First-principles data

1. amorphous phase of GeSe2, reaction Ge-Se + NH3 → Ge-NH2 + H-Se of one molecule with one Ge-Se bond, in the product structure for one 2.4 Å bond of the attacked GeSe4 unit, selected for low transition-state energy, the leaving Se bridging 2 Ge at an angle of 79°: r2SCAN+rVV10 (remark: a learned potential made the glass) distance from the attacked Ge to the leaving Se 4.01 Å, distance from the attacked Ge to the molecule's N 1.83 Å, distance from the molecule's N to the transferred H 4.40 Å, distance from the leaving Se to the transferred H 1.49 Å